Calculated properties

Within r2SCAN+rVV10, triclinic CuC10N2H6I4Br2 (P-1, no. 2) is found to have a J_s of 0.027 T.
Li3TiF8 (Cmcm) was studied in r²SCAN, where its minimum Ti–F interatomic distance equals 1.84 Å and its minimum Li–F interatomic distance equals 1.87 Å.
monoclinic La8IrCu2 (C2/m, no. 12) was studied in r²SCAN, where its average Bader volume per La atom equals 29.0 Å^3, its average Bader volume per Ir atom equals 35.9 Å^3 and its average Bader volume per Cu atom equals 29.0 Å^3.
V6CrRu (Pm-3) was studied in r²SCAN, where its V 3d electron count per atom (filled states) equals 3.9, its E_F-referenced center of mass of the occupied V 3d partial DOS equals -1.60 eV, its Cr 3d electron count per atom (filled states) equals 5.1, its E_F-referenced center of mass of the occupied Cr 3d partial DOS equals -1.77 eV, its Ru 4d electron count per atom (filled states) equals 7.3 and its E_F-referenced center of mass of the occupied Ru 4d partial DOS equals -2.98 eV.
Within r²SCAN, tetragonal Sr2PdCu4Si3 (P-4m2, no. 115) is found to have an imaginary part of the interband dielectric function at 3 eV of 7.4 and an imaginary part of the interband dielectric function at 5 eV of 6.4.
Within r2SCAN+SOC, triclinic C24H27N3O8SZn (P1, no. 1) is found to have a valence-band spin-splitting energy of 1 meV and a conduction-band spin splitting of 0.00 meV.
trigonal Rb3CaPb2Cl9 (P-3m1, no. 164) was studied in r2SCAN+rVV10, where its n-type DOS effective mass equals 0.83 mₑ, its electron effective density of states (Nc) at 300 K equals 1.9e+19 cm^-3, its gap to the next-higher conduction band equals 0.00 eV, its valence-band hole effective mass equals 0.72 mₑ, its density-of-states mass m_d* for holes equals 0.67 mₑ and its N_v at 300 K equals 1.4e+19 cm^-3.
cubic Rb2AcNpO6 (Fm-3m, no. 225) was studied in r²SCAN, where its theoretical direct gap E_g^dir equals 1.27 eV and its theoretical band gap with SOC equals 0.79 eV.
hexagonal YScSi4CN6 (P63mc, no. 186) was studied in r²SCAN, where its minimum Si–N interatomic distance equals 1.73 Å, its minimum Si–C interatomic distance equals 1.85 Å, its minimum Sc–N interatomic distance equals 2.17 Å and its minimum Y–N interatomic distance equals 2.50 Å.
Within r2SCAN+rVV10, monoclinic Ca2Sc3Bi4 (P21/c, no. 14) is found to have a DOS at E_F with SOC of 0.43 per eV per atom.
Within r²SCAN, monoclinic BiCuO2 (C2/m, no. 12) is found to have a shear modulus μ of 16.2 GPa, a Young's modulus E of 44.2 GPa, a Poisson's ratio (μ) of 0.36, a crystallographic density D_x of 7.35 g/cm3, a bulk modulus under hydrostatic loading of 50.3 GPa and an elastic anisotropy index Aᵁ of 5.4.
Within r²SCAN, orthorhombic MnScInTe3 (Cmcm, no. 63) is found to have a site-averaged Mn spin moment (incl. induced contributions) of 4.83 μB.
orthorhombic LaCuP2 (Fmm2, no. 42) was studied in r²SCAN, where its average interband ε₂ between 800 and 2500 nm equals 8.7.
Within r²SCAN, rhombohedral AgInS2 (R3m, no. 160) is found to have a shear modulus μ of 17.8 GPa, a Young's modulus E of 49.2 GPa, a Poisson's ratio (μ) of 0.38, a crystallographic density D_x of 5.43 g/cm3, a bulk modulus under hydrostatic loading of 68.8 GPa and an elastic anisotropy index Aᵁ of 2.1. In the lab, AgInS2 (chalcopyrite, I-42d) shows a density of 5 g/cm³ (low-temperature form) and a bulk modulus of 54.1 GPa.
tetragonal HfNb (P4/nmm, no. 129) was studied in r²SCAN, where its ρ × λ (worst axis) equals 12.7 ×10⁻¹⁶ Ω m².
Within r2SCAN+rVV10, Ca2MgSn3Te6 (C2/m) is found to have an elastic constant C46 of -6.9 GPa.
Rb2KUSe4 (P2/m) was studied in r2SCAN+rVV10, where its energy above hull (E_hull) equals 25 meV/atom, its cohesive energy per atom equals 3.89 eV atom⁻¹, its crystallographic density D_x equals 4.78 g/cm3 and its formation energy with SOC equals -1.475 eV atom⁻¹.
Within r2SCAN+rVV10, trigonal La3N2 (P-3m1, no. 164) is found to have an average Bader volume per La atom of 26.9 Å^3 and an average Bader volume per N atom of 15.8 Å^3.
Within r²SCAN, Ca2Zn2Sn3 (Cmcm) is found to have a Zn 3d electron count per atom (filled states) of 10, an E_F-referenced center of mass of the occupied Zn 3d partial DOS of -8.03 eV, a Sn 5s electron count per atom (filled states) of 1.6, an E_F-referenced center of mass of the occupied Sn 5s partial DOS of -7.81 eV, a Sn 5p electron count per atom (filled states) of 3.7 and an E_F-referenced center of mass of the occupied Sn 5p partial DOS of -2.82 eV.
Within r²SCAN, La6AgAu5 (Immm) is found to have an imaginary part of the interband dielectric function at 0.5 eV of 43, an imaginary part of the interband dielectric function at 0.75 eV of 29, an imaginary part of the interband dielectric function at 1 eV of 24, an imaginary part of the interband dielectric function at 1.25 eV of 19, an imaginary part of the interband dielectric function at 1.5 eV of 14 and an imaginary part of the interband dielectric function at 2 eV of 18.
hexagonal Sr5V3O12(O2) (P63/m, no. 176) was studied in HSE, where its theoretical band gap in one spin channel equals 5.39 eV.
Within r²SCAN, cubic CrMnFeSi (F-43m, no. 216) is found to have a minimum Cr–Fe interatomic distance of 2.41 Å, a minimum Cr–Mn interatomic distance of 2.41 Å and a minimum Mn–Si interatomic distance of 2.41 Å.
Within r2SCAN shifted to the HSE06 gap, dolomite-type BaTi(BO3)2 (R-3, no. 148) is found to have a refractive index n (λ → ∞) of 1.89, an electronic contribution to the dielectric constant of 3.57, an index of refraction at 589 nm of 1.93, a Δn (long-wavelength limit) of 0.121, a 589 nm birefringence of 0.133 and a reciprocal dispersive power of 28.
Within r²SCAN, tetragonal Pd3Cd (I4/mmm, no. 139) is found to have an average interband ε₂ between 800 and 2500 nm of 32.
Ba2Co(SeO3)2Cl2 (Pnnm) was studied in HSE, where its theoretical direct gap E_g^dir equals 4.88 eV.
Within r2SCAN+U+rVV10 shifted to the HSE06 gap, triclinic K2PbVCl6 (P-1, no. 2) is found to have a 589 nm refractive index along an indicatrix axis inclined at 33° to a of 1.84, a real part of the refractive index for E ∥ b at 589 nm of 1.85 and a n(589 nm) nearly ⊥ ab of 1.87.
triclinic La4Zr3O12 (P-1, no. 2) was studied in r²SCAN, where its average Bader volume per La atom equals 18.5 Å^3, its average Bader volume per Zr atom equals 10.7 Å^3 and its average Bader volume per O atom equals 14.9 Å^3.
orthorhombic Y3Sn5Bi2 (Cmmm, no. 65) was studied in r2SCAN+rVV10, where its DOS at E_F with SOC equals 0.43 per eV per atom.
Within r²SCAN, tetragonal Ag2GaBSe4 (I-4, no. 82) is found to have a shear modulus μ of 15.4 GPa, a Young's modulus E of 42.8 GPa, a Poisson's ratio (μ) of 0.39, a crystallographic density D_x of 5.78 g/cm3, a bulk modulus under hydrostatic loading of 65.1 GPa and an elastic anisotropy index Aᵁ of 0.81.
Within r²SCAN, monoclinic Ta2Nb5Mo4 (C2/m, no. 12) is found to have an elastic constant C11 of 344 GPa, an elastic constant C12 of 147 GPa, an elastic constant C13 of 152 GPa, an elastic constant C22 of 356 GPa, an elastic constant C23 of 143 GPa and an elastic constant C33 of 334 GPa.
Within r²SCAN, tetragonal CoNiIr2 (I-4m2, no. 119) is found to have a total magnetic moment per atom of 0.00 μ_B/atom.
monoclinic C14H8N2O4 (Pc, no. 7) was studied in r2SCAN+rVV10, where its energy spacing of the two uppermost valence bands equals 0.00 eV.